Simulation summary

[HISS] monoclinic zirconium(IV) oxide (space group P21/c), N_i center, net spin 1 μB at charge +4 and 0 μB at charge +3, in a metastable form at charge +4 (remark: one charge is never the lowest (negative U)): offset ΔQ of the potential energy curve minima for charge states +4 and +3 = 2.77 amu^½ Å, largest atomic displacement between the +4 and +3 charge states = 0.17 angstrom
[DD-r2SCAN] gallium mononitride, (Fe_Ga–N_i) defect complex, net spin 4 μB at charge +2 and 3 μB at charge +1 (remark: may be a broken-symmetry spin state): offset ΔQ of the potential energy curve minima for charge states +2 and +1 = 2.86 amu^½ Å, largest atomic displacement between the +2 and +1 charge states = 0.26 angstrom
[r²SCAN] monoclinic hafnium(IV) oxide, (W_Hf–H_i) defect complex, net spin 1 μB at charge +2 and 2 μB at charge +1, in a metastable form at charge +1 (remark: the spin is unsure; the pair isn't bound at some charges): offset ΔQ of the potential energy curve minima for charge states +2 and +1 = 1.68 amu^½ Å, largest atomic displacement between the +2 and +1 charge states = 0.11 angstrom
[HISS] elemental silicon, (Al_Si–In_Si) defect complex, net spin 0 μB at charge 0 and 1 μB at charge -1: offset ΔQ of the potential energy curve minima for charge states 0 and -1 = 2.20 amu^½ Å, largest atomic displacement between the 0 and -1 charge states = 0.20 angstrom
[DD-r2SCAN] alpha-quartz silicon(IV) oxide (space group P3221), (C_O–Cu_i) defect complex, net spin 1 μB at charge -2 and 0 μB at charge -3, in a metastable form at charge -2 (remark: one charge is never the lowest (negative U); an unsure charge correction): offset ΔQ of the potential energy curve minima for charge states -2 and -3 = 1.86 amu^½ Å, largest atomic displacement between the -2 and -3 charge states = 0.11 angstrom
[r²SCAN] α-aluminum(III) oxide (space group R-3c), F_O center, net spin 0 μB at charge +1 and 1 μB at charge 0 (remark: one charge is never the lowest (negative U); one charge would lose its carrier to a band): offset ΔQ of the potential energy curve minima for charge states +1 and 0 = 2.59 amu^½ Å, largest atomic displacement between the +1 and 0 charge states = 0.46 angstrom
[HISS] 4H-carborundum, Sc-for-Si substitution next to a vanadium-for-Si substitution, on the quasi-cubic site of Si and the quasi-cubic site of Si, net spin 1 μB at charge +1 and 0 μB at charge 0, in a metastable form at charge 0: offset ΔQ of the potential energy curve minima for charge states +1 and 0 = 1.09 amu^½ Å, largest atomic displacement between the +1 and 0 charge states = 0.14 angstrom
[r²SCAN] monoclinic indium gallium zinc oxide (space group P2/m), (N_O–V_Zn) defect complex, with its cations ordered, on the O site with 2 Ga + 2 Zn neighbours at a mean 1.99 Å, net spin 2 μB at charge +1 and 1 μB at charge 0 (remark: one charge is never the lowest (negative U)): offset ΔQ of the potential energy curve minima for charge states +1 and 0 = 3.13 amu^½ Å, largest atomic displacement between the +1 and 0 charge states = 0.19 angstrom
[HISS] aluminium nitride, (Si_Al–V_Al) defect complex, net spin 2 μB at charge +2 and 3 μB at charge +1, in a metastable form at charge +2 (remark: may be a broken-symmetry spin state; the spin is unsure; the pair isn't bound at some charges): offset ΔQ of the potential energy curve minima for charge states +2 and +1 = 1.28 amu^½ Å, largest atomic displacement between the +2 and +1 charge states = 0.14 angstrom